Simulation summary

BaCaSn in No. 62 by LDA -> formation energy -0.82 eV/atom
Mg4RhNi in No. 123 by SevenNet-l3i5 (machine-learned potential) -> formation energy -0.27 eV/atom
Ba4SbCl5 in No. 71 by N12 (remark: doubtful: it includes the strain energy of another functional's geometry) -> formation energy -2.08 eV/atom
HfAuAl in No. 194 by r2SCAN+rVV10 (remark: doubtful: it includes the strain energy of another functional's geometry) -> formation energy -0.58 eV/atom
AgGaSiSe4 in No. 82 by r2SCAN+D3(BJ) (remark: doubtful: it includes the strain energy of another functional's geometry) -> formation energy -0.52 eV/atom
Sr2AuCu in Amm2 by HSE06 (remark: doubtful: it includes the strain energy of another functional's geometry) -> formation energy -0.40 eV/atom
In2SiS in No. 122 by PBEsol -> formation energy -0.15 eV/atom
YBiO4 in No. 141 by PBEsol -> formation energy -1.89 eV/atom
Al5N2As2Sb in No. 160 by PET-OMAD-S (machine-learned potential) -> formation energy -0.32 eV/atom
Cd2MgSeTe2 in No. 5 by LAK (remark: doubtful: it includes the strain energy of another functional's geometry) -> formation energy -0.63 eV/atom
Li2CuRh3S6 in No. 148 by HSE06 -> formation energy -0.85 eV/atom
Pt5SiAs in No. 123 by r2SCAN -> formation energy -0.25 eV/atom
RbK2ScCl6 in No. 148 by HSE06 -> formation energy -2.23 eV/atom
SrZn5 in No. 216 by HSE06 (remark: doubtful: it includes the strain energy of another functional's geometry) -> formation energy -0.01 eV/atom
KMgZnBO3Br2 in No. 146 by HSE06 -> formation energy -2.15 eV/atom
Na2GeMoN4 in I-4 by optB88-vdW (remark: doubtful: it includes the strain energy of another functional's geometry) -> formation energy -0.60 eV/atom
Zr3SSeTe4 in P3m1 by SevenNet-0 (machine-learned potential) (remark: doubtful: it includes the strain energy of another functional's geometry) -> formation energy -1.06 eV/atom
Ag4Zn2Ga in No. 65 by r2SCAN+SOC (remark: doubtful: it includes the strain energy of another functional's geometry) -> formation energy 0.03 eV/atom
BeHgS2 in No. 26 by PET-OMAD-S (machine-learned potential) -> formation energy -0.60 eV/atom
Mn5SbTe2 in I4/mmm by r2SCAN+rVV10 (remark: doubtful: it relaxed to a cell whose proportions differ from the given one's by over 8%) -> formation energy -0.13 eV/atom
RbCl in R3m by PET-OMAD-S (machine-learned potential) -> formation energy -1.95 eV/atom [observed: RbCl (NaCl type, Fm-3m): formation enthalpy -435 kJ/mol]
magnesium metaphosphate in No. 162 by SevenNet-0 (machine-learned potential) -> formation energy -2.18 eV/atom
Sr6Bi3I2Br in C2/m by HSE06 -> formation energy -1.46 eV/atom
Lu2Pd2Si in No. 71 by SG4 (remark: doubtful: it includes the strain energy of another functional's geometry) -> formation energy -0.90 eV/atom